Task: estimate the r2SCAN result for Ag4Ba2SnZn3 (No. 115).
Answer: EFG tensor eigenvalue Vzz for Ba -1.26 ×10²¹ V/m², ηQ(Ba) 0.60, absolute value of the nuclear quadrupole coupling constant of barium 7.18 MHz, maximum barium nuclear quadrupole resonance (NQR) frequency 3.80 MHz, EFG tensor eigenvalue Vzz for Sn -11.0 ×10²¹ V/m² and ηQ(Sn) 0.00

Q: What does r2SCAN give for F4H2O2Zn3 (No. 58)?
A: The EFG tensor eigenvalue Vzz for O is 10.4 ×10²¹ V/m², the ηQ(O) is 0.14, the absolute value of the nuclear quadrupole coupling constant of oxygen is 6.46 MHz, the maximum oxygen nuclear quadrupole resonance (NQR) frequency is 1.93 MHz, the EFG tensor eigenvalue Vzz for H is 4.15 ×10²¹ V/m² and the ηQ(H) is 0.03.

Task: estimate the r2SCAN+rVV10 result for CuGaTeSe (I212121).
Answer: EFG tensor eigenvalue Vzz for Cu -0.64 ×10²¹ V/m², ηQ(Cu) 0.90, absolute value of the nuclear quadrupole coupling constant of copper 3.40 MHz, maximum copper nuclear quadrupole resonance (NQR) frequency 1.92 MHz, EFG tensor eigenvalue Vzz for Ga -1.20 ×10²¹ V/m² and ηQ(Ga) 0.75

Q: What does r2SCAN+rVV10 give for Br2Ce2Si (No. 166)?
A: The EFG tensor eigenvalue Vzz for Si is -0.27 ×10²¹ V/m², the ηQ(Si) is 0.00, the EFG tensor eigenvalue Vzz for Br is -1.92 ×10²¹ V/m², the ηQ(Br) is 0.00, the absolute value of the nuclear quadrupole coupling constant of bromine is 14.4 MHz and the maximum bromine nuclear quadrupole resonance (NQR) frequency is 7.18 MHz.

Task: estimate the r2SCAN result for Mn4CrS8 (R-3m).
Answer: EFG tensor eigenvalue Vzz for Cr -0.43 ×10²¹ V/m², ηQ(Cr) 0.00, absolute value of the nuclear quadrupole coupling constant of chromium 1.55 MHz and maximum chromium nuclear quadrupole resonance (NQR) frequency 0.774 MHz

Q: What does r2SCAN give for Au3InSn3 (No. 148)?
A: The EFG tensor eigenvalue Vzz for In is 3.45 ×10²¹ V/m², the ηQ(In) is 0.00, the absolute value of the nuclear quadrupole coupling constant of indium is 64.4 MHz, the maximum indium nuclear quadrupole resonance (NQR) frequency is 10.7 MHz, the EFG tensor eigenvalue Vzz for Sn is 11.8 ×10²¹ V/m² and the ηQ(Sn) is 0.55.

Q: What does r2SCAN+rVV10 give for Cl5Cs2ORh (No. 63)?
A: The EFG tensor eigenvalue Vzz for Rh is 2.88 ×10²¹ V/m², the ηQ(Rh) is 0.63, the EFG tensor eigenvalue Vzz for O is 0.52 ×10²¹ V/m², the ηQ(O) is 0.14, the absolute value of the nuclear quadrupole coupling constant of oxygen is 0.323 MHz and the maximum oxygen nuclear quadrupole resonance (NQR) frequency is 0.096 MHz.

Task: estimate the r2SCAN+rVV10 result for AgC2F6O6S2 (No. 2).
Answer: EFG tensor eigenvalue Vzz for Ag -15.4 ×10²¹ V/m², ηQ(Ag) 0.07, EFG tensor eigenvalue Vzz for C -2.99 ×10²¹ V/m², ηQ(C) 0.00, EFG tensor eigenvalue Vzz for S 1.49 ×10²¹ V/m² and ηQ(S) 0.93

Q: What does r2SCAN+rVV10 give for FrPdPo (C2/m)?
A: The EFG tensor eigenvalue Vzz for Fr is -16.6 ×10²¹ V/m², the ηQ(Fr) is 0.25, the EFG tensor eigenvalue Vzz for Pd is 4.25 ×10²¹ V/m², the ηQ(Pd) is 0.83, the absolute value of the nuclear quadrupole coupling constant of palladium is 67.9 MHz and the maximum palladium nuclear quadrupole resonance (NQR) frequency is 18.5 MHz.

Q: What does r2SCAN give for Ba3Sc(CO3)F7 (Cmcm)?
A: The EFG tensor eigenvalue Vzz for Sc is 1.75 ×10²¹ V/m², the ηQ(Sc) is 0.32, the absolute value of the nuclear quadrupole coupling constant of scandium is 9.32 MHz, the maximum scandium nuclear quadrupole resonance (NQR) frequency is 1.98 MHz, the EFG tensor eigenvalue Vzz for C is 3.05 ×10²¹ V/m² and the ηQ(C) is 0.15.

Task: estimate the r2SCAN result for Sc2Ga3 (Fdd2).
Answer: EFG tensor eigenvalue Vzz for Sc -0.55 ×10²¹ V/m², ηQ(Sc) 0.18, absolute value of the nuclear quadrupole coupling constant of scandium 2.93 MHz and maximum scandium nuclear quadrupole resonance (NQR) frequency 0.626 MHz

Q: What does r2SCAN+rVV10 give for C10H6Cl6HgN2 (No. 117)?
A: The EFG tensor eigenvalue Vzz for N is -6.58 ×10²¹ V/m², the ηQ(N) is 0.23, the absolute value of the nuclear quadrupole coupling constant of nitrogen is 3.25 MHz and the maximum nitrogen nuclear quadrupole resonance (NQR) frequency is 2.62 MHz.

Q: What does r2SCAN give for C2CrGa2V3 (No. 156)?
A: The EFG tensor eigenvalue Vzz for Cr is 0.84 ×10²¹ V/m², the ηQ(Cr) is 0.73, the absolute value of the nuclear quadrupole coupling constant of chromium is 3.04 MHz and the maximum chromium nuclear quadrupole resonance (NQR) frequency is 1.65 MHz.

Task: estimate the r2SCAN+rVV10 result for MgMnTe4 (No. 14).
Answer: EFG tensor eigenvalue Vzz for Mg 0.24 ×10²¹ V/m², ηQ(Mg) 0.61, absolute value of the nuclear quadrupole coupling constant of magnesium 1.18 MHz, maximum magnesium nuclear quadrupole resonance (NQR) frequency 0.332 MHz, EFG tensor eigenvalue Vzz for Mn 0.71 ×10²¹ V/m² and ηQ(Mn) 0.07

Task: estimate the r2SCAN result for NbO5RbTi (No. 62).
Answer: EFG tensor eigenvalue Vzz for Rb 2.19 ×10²¹ V/m², ηQ(Rb) 0.72, absolute value of the nuclear quadrupole coupling constant of rubidium 7.06 MHz, maximum rubidium nuclear quadrupole resonance (NQR) frequency 3.82 MHz, EFG tensor eigenvalue Vzz for Ti -0.93 ×10²¹ V/m² and ηQ(Ti) 0.95

Q: What does r2SCAN give for AgF6Na2Sc (No. 146)?
A: The EFG tensor eigenvalue Vzz for Ag is 3.70 ×10²¹ V/m², the ηQ(Ag) is 0.00, the EFG tensor eigenvalue Vzz for Sc is 0.63 ×10²¹ V/m², the ηQ(Sc) is 0.00, the absolute value of the nuclear quadrupole coupling constant of scandium is 3.33 MHz and the maximum scandium nuclear quadrupole resonance (NQR) frequency is 0.713 MHz.

Task: estimate the r2SCAN result for Ti6WFe5 (Immm).
Answer: EFG tensor eigenvalue Vzz for W -1.70 ×10²¹ V/m² and ηQ(W) 0.83

Q: What does r2SCAN+U+rVV10 give for Br2Cu3O6Se2 (No. 12)?
A: The EFG tensor eigenvalue Vzz for Se is -35.1 ×10²¹ V/m², the ηQ(Se) is 0.15, the EFG tensor eigenvalue Vzz for Br is 26.1 ×10²¹ V/m², the ηQ(Br) is 0.28, the absolute value of the nuclear quadrupole coupling constant of bromine is 195 MHz and the maximum bromine nuclear quadrupole resonance (NQR) frequency is 98.7 MHz.

Task: estimate the r2SCAN result for AuCuPtTi (No. 119).
Answer: EFG tensor eigenvalue Vzz for Ti 0.43 ×10²¹ V/m², ηQ(Ti) 0.00, absolute value of the nuclear quadrupole coupling constant of titanium 2.57 MHz, maximum titanium nuclear quadrupole resonance (NQR) frequency 0.550 MHz, EFG tensor eigenvalue Vzz for Cu -0.55 ×10²¹ V/m² and ηQ(Cu) 0.00

Q: What does r2SCAN give for O4PbRa2 (No. 139)?
A: The EFG tensor eigenvalue Vzz for Ra is -10.4 ×10²¹ V/m², the ηQ(Ra) is 0.00, the EFG tensor eigenvalue Vzz for Pb is -19.0 ×10²¹ V/m² and the ηQ(Pb) is 0.00.

Q: What does r2SCAN+rVV10 give for Rb2ZrAs2S6 (P-3)?
A: The EFG tensor eigenvalue Vzz for Rb is -1.75 ×10²¹ V/m², the ηQ(Rb) is 0.00, the absolute value of the nuclear quadrupole coupling constant of rubidium is 5.66 MHz, the maximum rubidium nuclear quadrupole resonance (NQR) frequency is 2.83 MHz, the EFG tensor eigenvalue Vzz for Zr is -0.79 ×10²¹ V/m² and the ηQ(Zr) is 0.00.

Q: What does r2SCAN give for MnP2SrTc (No. 119)?
A: The EFG tensor eigenvalue Vzz for Sr is -3.63 ×10²¹ V/m², the ηQ(Sr) is 0.00, the absolute value of the nuclear quadrupole coupling constant of strontium is 26.8 MHz, the maximum strontium nuclear quadrupole resonance (NQR) frequency is 4.46 MHz, the EFG tensor eigenvalue Vzz for Tc is 2.53 ×10²¹ V/m² and the ηQ(Tc) is 0.00.

Q: What does r2SCAN give for BaIn5Pd2 (No. 71)?
A: The EFG tensor eigenvalue Vzz for Ba is 8.05 ×10²¹ V/m², the ηQ(Ba) is 0.13, the absolute value of the nuclear quadrupole coupling constant of barium is 46.0 MHz, the maximum barium nuclear quadrupole resonance (NQR) frequency is 23.0 MHz, the EFG tensor eigenvalue Vzz for Pd is 0.76 ×10²¹ V/m² and the ηQ(Pd) is 0.06.

Q: What does r2SCAN give for WMnP (Pnma)?
A: The EFG tensor eigenvalue Vzz for W is -12.5 ×10²¹ V/m², the ηQ(W) is 0.00, the EFG tensor eigenvalue Vzz for Mn is -2.53 ×10²¹ V/m², the ηQ(Mn) is 0.00, the absolute value of the nuclear quadrupole coupling constant of manganese is 20.2 MHz and the maximum manganese nuclear quadrupole resonance (NQR) frequency is 6.05 MHz.